Ge2Se3S (P1, no. 1) by optB88-vdW -> conduction-band effective mass 0.34 mₑ
InGaAlAs3 (Imm2) by rSCAN -> conduction-band effective mass 0.07 mₑ
Zn2PI (R3m), sheet, 1 layer by PBE+D3(BJ) -> conduction-band effective mass 0.21 mₑ
Zn2SiGeP4 (I-4) by optB86b-vdW+U -> conduction-band effective mass 0.41 mₑ
Ag2TaNbO6 (R3, no. 146) by WC -> conduction-band effective mass 0.55 mₑ
MoSeTe (P63mc, no. 186) by GGA-PBE -> conduction-band effective mass 0.49 mₑ
PbSe, isolated sheet by GGA-PBEsol -> conduction-band effective mass 0.11 mₑ
Si5GeN8 (I-4, no. 82) by DFT-LDA -> conduction-band effective mass 0.61 mₑ
BaPCl (Cc, no. 9) by GGA-PBE (remark: doubtful) -> conduction-band effective mass 0.49 mₑ
LiGeSiN3 (Cm, no. 8) by DFT-LDA -> conduction-band effective mass 0.45 mₑ
bulk Janus 3R-MoSSe, isolated sheet, 1-layer by DFT-LDA -> conduction-band effective mass 0.54 mₑ
MgSn5O6 (Pm), sheet, 2 layers by DFT-LDA -> conduction-band effective mass 0.64 mₑ
Pb5S4Se (R-3m, no. 166) by r²SCAN (remark: doubtful) -> conduction-band effective mass 0.16 mₑ
Rb2Au2IBr5 (P1) by MS2 -> conduction-band effective mass 0.15 mₑ
Li3Cl2I (I4/mmm, no. 139) by GGA-PBEsol -> conduction-band effective mass 0.43 mₑ
Be2CdZnTe2Se2 (Cm) by PBE+D3(BJ) -> conduction-band effective mass 0.16 mₑ
Tl2ScAlF8 (I4/mmm) by r²SCAN -> conduction-band effective mass 0.59 mₑ
SnBiSbTe4 (R3m, no. 160) by r2SCAN+rVV10 -> conduction-band effective mass 0.15 mₑ
Cs4Na3LiSi2O8 (P1) by GGA-PBEsol -> conduction-band effective mass 0.40 mₑ
SiGeO4 (Pnc2, no. 30) by r²SCAN -> conduction-band effective mass 0.34 mₑ
coccinite (HgI2), isolated sheet, N = 2 layers by DFT-LDA -> conduction-band effective mass 0.32 mₑ
CsKH2F4 (I422) by GGA-PBE -> conduction-band effective mass 0.52 mₑ
Co2SbAsS2 (P21) by GGA-PBE (remark: doubtful) -> conduction-band effective mass 3.37 mₑ
Hf2ZrS4Te2 (C2/m, no. 12), isolated sheet, 1-layer by r²SCAN -> conduction-band effective mass 0.45 mₑ
MgZn3O4 (Cmc21, no. 36) by GGA-PBEsol -> conduction-band effective mass 0.21 mₑ
YScTaNbO8 (P2, no. 3) by GGA-PBE (remark: doubtful) -> conduction-band effective mass 3.46 mₑ
NaLaHfSnO6 (I-4, no. 82) by r²SCAN (remark: doubtful) -> conduction-band effective mass 1.10 mₑ
Pb4Sn2Se4TeS (Amm2) by LAK (remark: doubtful: the gap is so narrow that the bands may be inverted) -> conduction-band effective mass 0.22 mₑ
Hf4ZrSe10 (C2/m, no. 12) by LAK (remark: doubtful) -> conduction-band effective mass 0.54 mₑ
NaLi2Ag2F5 (Imm2) by GGA-PBE -> conduction-band effective mass 0.54 mₑ
InGaScAlO6 (Cm, no. 8) by GGA-PBEsol -> conduction-band effective mass 0.34 mₑ
Sn3ZnO4, isolated sheet by GGA-PBEsol -> conduction-band effective mass 0.67 mₑ